GGA-PBEsol predicts that substitutional Ge on the Ti site in L12 TiRh3 (substitution level 1/8) has a substitutional energy of 1.38 eV. r2SCAN+SOC predicts that substitutional P on the S site (site 3 of 3) in TaMo3S6Se2 (space group P-6m2, #187) (substitution level 1/18) (remark: doubtful: it includes the strain energy of another functional's geometry) has a substitutional energy of 1.72 eV. BLYP gives Sn substituting for Ti in AlB2-type TiB2 (space group P6/mmm) (1 in 8) (remark: doubtful: it includes the strain energy of another functional's geometry) a substitutional energy of 8.12 eV. SOGGA predicts that Si substituting for Ga (site 6 of 6) in Ga3PAsSb (space group Pm) (1 in 12) (remark: doubtful) has a substitutional energy of 1.06 eV. PET-MAD-S 1.6 (machine-learned potential) predicts that substitutional In on the Si site in YCuSi (space group P4/nmm, #129) (substitution level 1/8) has a substitutional energy of 0.90 eV. HSE gives In substituting for Al (site 2 of 3) in TaIr4Al5 (space group P4/mmm) (1 in 20) a substitutional energy of 1.72 eV. HSE gives substitutional Pb on the Si site (next to 4 C) in Sn2Si3C2Ge3 (space group I-4m2, #119) (substitution level 1/15) a substitutional energy of 0.63 eV. GGA-PBEsol predicts that substitutional Bi on the Sn site in Zr6PdSn2 (space group P31m, #157) (substitution level 1/6) has a substitutional energy of 0.31 eV. HSE gives substitutional Ge on the Si site in RbAu3Si (space group R3, #146) (substitution level 1/7) a substitutional energy of 0.11 eV. r2SCAN+SOC predicts that substitutional Au on the Ta site (site 1 of 3) in Ta5Si3 (space group Fmmm, #69) (substitution level 1/20) has a substitutional energy of 2.50 eV. r2SCAN+D4 predicts that substitutional Br on the Se site (site 2 of 4) in InGaSe2 (space group P-6m2, #187) (substitution level 1/24) (remark: doubtful) has a substitutional energy of 1.09 eV. HSE predicts that substitutional Te on the Hf site in vacancy-ordered double perovskite Rb2HfCl6 (space group Fm-3m, #225) (substitution level 1/4) (remark: doubtful: it includes the strain energy of another functional's geometry) has a substitutional energy of 7.32 eV. HSE gives substitutional Nb on the Si site in Co2HfSi2 (space group I4/mmm, #139) (substitution level 1/10) a substitutional energy of 4.20 eV. PET-OMat-S+D3(BJ) (machine-learned potential) gives Se substituting for P (site 1 of 6) in Ga7P6As (space group Cm) (1 in 12) a substitutional energy of 0.11 eV. r2SCAN+rVV10 gives substitutional N on the O site (site 1 of 2) in Sc2CoSnO6 (space group R3, #146) (substitution level 1/24) (remark: doubtful: it includes the strain energy of another functional's geometry) a substitutional energy of 4.38 eV. GGA-PBEsol predicts that substitutional Cu on the Zn site (site 1 of 3) in MgZnSSe (space group Cm, #8) (substitution level 1/9) has a substitutional energy of 1.73 eV. PET-OMAD-S+D3(BJ) (machine-learned potential) predicts that Sn substituting for Sb (site 3 of 3) in In3Ga2Sb5 (space group F222) (1 in 15) has a substitutional energy of 0.60 eV. PET-OMat-S (machine-learned potential) gives Y substituting for La in La3CSb (space group Pm-3m) (1 in 24) a substitutional energy of -0.01 eV. GGA-PBEsol predicts that substitutional Te on the As site (site 2 of 3) in Ga4Al2PAs5 (space group R3, #146) (substitution level 1/20) has a substitutional energy of 0.90 eV. GGA-PBEsol predicts that substitutional Zn on the Pd site (site 2 of 2) in Ca2Pd (space group P31m, #157) (substitution level 1/9) has a substitutional energy of 1.05 eV. r²SCAN predicts that substitutional Sn on the Ga site (site 1 of 2) in FeIr4ZnGa2 (space group P4/mmm, #123) (substitution level 1/8) has a substitutional energy of 1.14 eV. r²SCAN gives Au substituting for Cu (5-fold site) in Sr2AgCu3P4 (space group C222) (1 in 9) a substitutional energy of 0.34 eV. r²SCAN gives substitutional S on the Te site in B3 BeTe (substitution level 1/27) a substitutional energy of -0.89 eV. PET-MAD-S 1.6 (machine-learned potential) gives substitutional As on the Se site (site 1 of 2) in Pt3S2Se2Te2 (space group P3m1, #156) (substitution level 1/8) (remark: doubtful: it includes the strain energy of another functional's geometry) a substitutional energy of 0.39 eV.